First-principles data

With r²SCAN+D4, we obtain for Mg₂ZnCd₃O₆ (#1) (remark: doubtful) a harmonic average of the effective mass of holes over crystal directions of 0.718 m_0.
Calculations on CaAl₂B₂O₇ (#155) with PBEsol (remark: doubtful) yield a harmonic average of the effective mass of holes over crystal directions of 4.404 m_0.
Calculations on ordered Mg₀.₂₅Cd₀.₂₅Zn₀.₅S (#156) with r²SCAN+D3(BJ) yield a harmonic average of the effective mass of holes over crystal directions of 0.604 m_0.
With PBEsol, we obtain for Li₂Ag₂TiS₄ (#121) a harmonic average of the effective mass of holes over crystal directions of 0.743 m_0, a VRH shear modulus G of 17.03 GPa, an isotropic Young's modulus in the Voigt–Reuss–Hill (VRH) scheme of 43.76 GPa, an elastic stiffness c11 of 84.99 GPa, an elastic stiffness c12 of 29.41 GPa and an elastic stiffness c13 of 20.98 GPa.